Formula, Symmetry, System, Theory, Remark, Result
MnTi6P2, P-62m, "(10-10) surface, 17.6 Å film", r²SCAN, doubtful: the reference from which the result counts may be unsound, specific surface energy 1.66 J m-2
SnPb4S4Se, Cm, "(010) surface, 4.2 Å film", HSE, -, computed energy band gap 2.17 eV
BiPd14Pt, Amm2, "neutral Pt on the Pd site (Pt_{Pd}) (site 2 of 7), 32-atom cell, from the pure elements", rev-vdW-DF2, doubtful: it includes the strain energy of another functional's geometry, energy of formation 0.01 eV
AuAgK4P2, C2/m, "neutral P vacancy (V_{P}), 32-atom cell", LC-ωPBE, -, computed occupied-unoccupied gap 0.000 eV
6R-TaS2, -, "Lu-on-Ta substitution (Lu_{Ta}) (site 1 of 2), 1 in 8", SevenNet-0 (machine-learned potential), doubtful: it includes the strain energy of another functional's geometry, substitution energy E_sub -0.82 eV
NbMnRh6, P4/mmm, "Hf substituting for Nb, 1 in 4", GGA-PBEsol, -, electronic density of states near the Fermi level (within about 0.4 eV) 0.959 states/eV per atom; spin polarization P close to the Fermi level 23.14 %; total magnetic moment per cell 11.03 μ_B; maximum local spin moment 3.174 μ_B
Zn4RhIrSi2, P-6m2, "(11-20) surface, 10.1 Å film", HISS, -, computed energy band gap 0.00 eV
Hf2Cr2C3, C2/m, "(001) surface, 9.7 Å film", PBEsol+DMFT, -, max. long-lived d moment (PM state) 1.204 μ_B; largest instantaneous d-shell magnetic moment 2.211 μ_B